At the rev-vdW-DF2 level, Ge2VSbTe5 (P3m1) (uniaxial strain ∥ [11-20]: +0.5%) shows a net spin moment of 0.23 μB per atom.